r2SCAN meta-GGA predicts that Ba2Sc2O5 (C2/m, no. 12) (remark: doubtful: two programs disagree under PBEsol) has a mh* (harmonic average over directions) of 2.349 m_e. HSE06 hybrid DFT predicts that SrSWO6 (P3, no. 143) (remark: doubtful) has a mh* (harmonic average over directions) of 4.486 m_e.